With RPBE, we obtain for a (111) slab of ZrNi$_{2}$Rh [P4/mmm] (remark: on (111), O next to Zr, H to Rh and Zr) a RPBE activation energy for H$_{2}$O* dissociation of 0.41 eV and a RPBE transition-state energy for H$_{2}$O dissociation of -0.13 eV. Calculations on a (107) slab of La$_{3}$Pd$_{4}$Sb$_{4}$ [Immm] with RPBE (remark: on (107), O next to La, H to La and Pd) yield a RPBE activation energy for H$_{2}$O* dissociation of 0.56 eV, a RPBE transition-state energy for H$_{2}$O dissociation of -0.02 eV and a RPBE dissociative adsorption energy of H$_{2}$O (adjacent fragments) of -1.43 eV. With RPBE, we obtain for a (110) slab of zinc-blende gallium nitride [F$\bar{4}$3m] (remark: on (110), O nearest to Ga, H to N) a RPBE activation energy for H$_{2}$O* dissociation of 0.10 eV and a RPBE transition-state energy for H$_{2}$O dissociation of -0.87 eV. Calculations on a (010) slab of Sc$_{7}$As$_{2}$Te$_{2}$ [Imm2] with RPBE (remark: on the Sc side of (010), next to Sc) yield a RPBE activation energy for H$_{2}$O* dissociation of 0.31 eV, a RPBE transition-state energy for H$_{2}$O dissociation of -0.54 eV and a RPBE dissociative adsorption energy of H$_{2}$O (adjacent fragments) of -3.39 eV. Calculations on a (01$\bar{1}$8) slab of ordered Zr$_{0.75}$Ti$_{0.25}$N [R$\bar{3}$m] with RPBE (remark: on (01−18), O next to Zr, H to N and Zr) yield a RPBE activation energy for H$_{2}$O* dissociation of 0.22 eV and a RPBE transition-state energy for H$_{2}$O dissociation of -0.15 eV. Calculations on the (201) surface of HfTa2N4 [C2/m] with RPBE (remark: on (201), O next to Hf, H to N and Ta) yield a RPBE activation energy for H$_{2}$O* dissociation of 0.48 eV and a RPBE transition-state energy for H$_{2}$O dissociation of -0.01 eV.